Calculated properties

Q: What does MS1 give for W substituting for Ga in zinc-blende GaAs (F-43m) (1 in 16)?
A: The net spin magnetisation per cell is 1 μB and the largest local magnetic moment (spin contribution) is 0.623 μB.

Task: estimate the DFT-LDA result for the neutral Mg vacancy in HgCd₂MgS₄ (#156) (cell size N_atoms = 32) (remark: doubtful: the moment doesn't fit the electron count, so bands are partly filled on this k-mesh).
Answer: net spin magnetisation per cell 1.434 μB and largest local magnetic moment (spin contribution) 0.291 μB

Q: What does DFT-LDA give for Bi₂In₄Li₂SeS₃ (#5)?
A: The computed energy gap is 0.00 eV.

Q: What does GGA-PBEsol give for the (010) surface plane of ZnCdSeTe (#9) (slab thickness = 4.3 Å)?
A: The electron affinity χ is 3.42 eV.

Q: What does DD-r2SCANH give for Sc₆TeO₁₂ (#148)?
A: The computed maximum bandgap in the neighbourhood of the Fermi energy is 6.497 eV and the computed energy gap between occupied and unoccupied states is 6.497 eV.

Task: estimate the SOGGA result for S on the Se site in MnCu₂AgSe₄ (#121) (25% S substitution).
Answer: D(E) averaged from about 0.4 eV below to about 0.4 eV above EF 0.486 states/eV per atom, spin polarization near the Fermi level 50.62 %, net spin magnetisation per cell 2.035 μB and largest local magnetic moment (spin contribution) 2.543 μB

Task: estimate the GGA-PBEsol result for In substituting for Ti in Mg2ZrTiO6 (P4mm) (1 in 4).
Answer: substitution energy 7.28 eV

Q: What does TPSS give for BiSnSr₂O₆ (#225)?
A: The average volume per atom is 15.2 Å³/atom.

Task: estimate the WC result for neutral Sr on the Mg site (site 2 of 3) in Mg₉Ca₂Sr (#166) (pure-element reservoirs, 48-atom supercell) (remark: doubtful: it includes the strain energy of another functional's geometry).
Answer: formation energy E_f 0.49 eV

Task: estimate the r²SCAN result for Zn on the Cu site (site 2 of 2) in CuSrBa (#1) (on 1 of 12 sublattice sites) (remark: doubtful: the moment doesn't fit the electron count, so bands are partly filled on this k-mesh).
Answer: net spin magnetisation per cell 1.91 μB and largest local magnetic moment (spin contribution) 0.065 μB

Task: estimate the GGA-PBEsol result for the neutral Ni vacancy in NiPdCoFe (#99) (cell size N_atoms = 32).
Answer: D(E) averaged from about 0.4 eV below to about 0.4 eV above EF 1.044 states/eV per atom, spin polarization near the Fermi level -65.92 %, net spin magnetisation per cell 44.11 μB and largest local magnetic moment (spin contribution) 2.820 μB

Q: What does DFT-LDA give for As on the P site in Sc₆P₂Te₃S (#2) (on 1 of 6 sublattice sites)?
A: The D(E) averaged from about 0.4 eV below to about 0.4 eV above EF is 0.474 states/eV per atom.

Task: estimate the vdW-DF3-opt2 result for a (010) film of CdGeN₂ (~14 Å thick, indexed on the ordered crystal's axes, outermost Cd replaced by Zn).
Answer: electron affinity χ 5.38 eV

Q: What does SCAN give for SrBaO₂ (#187)?
A: The computed maximum bandgap in the neighbourhood of the Fermi energy is 3.137 eV and the computed energy gap between occupied and unoccupied states is 3.137 eV.

Q: What does PET-MAD-S 1.6 (machine-learned potential) give for GaInNb₆ (#200)?
A: The formation energy is -0.15 eV atom⁻¹.

Task: estimate the HSE result for hexagonal perovskite Nb₄Ba₅O₁₅.
Answer: lattice parameter along the a axis 5.792 Å and lattice parameter c 11.81 Å
As measured, it has a = 5.79, c = 11.75 Å (Ba5Ta4O15 type).